## chalcopyrite MgGeSb2
HSE06 hybrid DFT results
calculated smallest direct gap: 1.00 eV

## BiScTe3 (R3m)
HSE06+D3 results
calculated smallest direct gap: 1.19 eV
mass per unit volume: 7.08 g/cc
energy relative to competing phases: 22 meV atom⁻¹

## BaTe2O6 (Cmcm)
HSE06 hybrid DFT results
calculated smallest direct gap: 3.97 eV

## InSbSe (Pnma)
HSE06 hybrid DFT results
calculated smallest direct gap: 1.60 eV